Computed values

r²SCAN+rVV10 predicts that orthorhombic LiSr3Cd (space group Cmcm, no. 63) has a ratio of the second-largest to the largest principal plasma energy of 1, a total solar absorptance of a smooth, flat surface of 35 %, a T_vis (daylight, 10 nm thick film) of 63 %, a Q_LSP (−ε′/ε″) at 633 nm of 1.38, a reflectance at 633 nm of 67 % and a 633 nm reflectivity contrast between light polarizations of 4 points.
r²SCAN predicts that tetragonal Cu3Ga3SiSe8 (space group P-4, no. 81) has a largest principal value of the r2SCAN BTE lattice thermal conductivity tensor at room temperature of 6.50 W m-1 K-1.
r²SCAN gives cubic Fe4Zn9 (space group I-43m, no. 217) a K_0 of 109 GPa.
TASK gives triclinic SbSiSe (space group P-1, no. 2) a calculated energy difference ΔE_g between the smallest direct and fundamental band gaps in TASK of 0.44 eV.
r²SCAN+rVV10 predicts that a (001) slab of tetragonal AgIn5Se8 (space group P-42m, no. 111) has an ionization potential (IP) of 5.69 eV.
r²SCAN predicts that hexagonal LuCu4Be (space group P-6m2, no. 187) has a ΔH_f of -0.16 eV/atom.
r²SCAN gives cubic Ti3ON3 (space group I-43m, no. 217) a ρ × λ of 35.7 10⁻¹⁶ Ω m², a (ρλ)_min (best transport axis) of 35.7 10⁻¹⁶ Ω m², a ρλ figure of merit along the least favorable axis of 35.7 10⁻¹⁶ Ω m² and a net transport spin polarization along the majority-spin direction of 0.00 %.
r²SCAN+rVV10 gives tetragonal CuGa5Se4S4 (space group P-42m, no. 111) a ΔH_f of -0.71 eV/atom.
r²SCANh, of the electrons alone, at long wavelengths gives BaSr3Ti4O12 (space group I4mm) an optical birefringence of 0.056 and a refractive index n of 2.263.
r²SCAN gives orthorhombic MgPd2 (space group Pnma, no. 62) a volume of 15.3 Å³/atom.
r²SCAN+rVV10 gives the (10-14) surface of Y4TeS2 (space group R-3m) a workfunction of 2.96 eV.
the bands' velocities (r²SCAN, with PBEsol's spin-orbit correction) predicts that orthorhombic Ti3CBi (space group Cmcm, no. 63) has a ħω_p (r2SCAN, incl. any SOC correction) of 2.89 eV.
r²SCANh gives orthorhombic La3BiO7 (space group Cmcm, no. 63) an optical permittivity ε_opt of 4.30, a min. optical phonon freq. (Γ point) of 63 1/cm and a highest Γ-point phonon frequency including LO–TO splitting of 670 1/cm.
a fit to the RPA's screening (on r²SCAN's bands) gives rhombohedral ZnIn2SnO6 (space group R3, no. 146) an inverse screening length of 1.44 Å⁻¹.
vdW-DF-cx gives trigonal InSiTe3 (space group P-31m, no. 162) a net spin moment of 0.00 Bohr magnetons per atom.
r²SCAN, with independent particles predicts that Ca6Al7O16 (space group I-43d) has a film extinction coefficient at 193 nm of 0.10 and a Re(ñ) of the film at 193 nm of 1.80.